Simulation summary

| Formula | Symmetry | Functional | Bulk modulus [GPa] | Shear modulus [GPa] | Young's modulus [GPa] |
|---|---|---|---|---|---|
| Lu4Pd3 | I4/mmm, No. 139 | r2SCAN+rVV10 | 93 | 38 | 100 |